At the SevenNet-l3i5 (machine-learned potential) level, Mg$_2$GeO$_4$ [I$\bar{4}$2d, no. 122] shows a shear modulus (VRH average) of 38.70 GPa, a Young's modulus (Voigt–Reuss–Hill average) of 102.2 GPa, an elastic stiffness coefficient c$_{11}$ of 117.9 GPa, an elastic stiffness coefficient c$_{12}$ of 82.53 GPa, an elastic stiffness coefficient c$_{13}$ of 76.94 GPa and an elastic stiffness coefficient c$_{33}$ of 143.2 GPa. Measurements on Mg2GeO4 (spinel, Fd-3m) find a shear modulus of 110 GPa (single crystal, 298 K).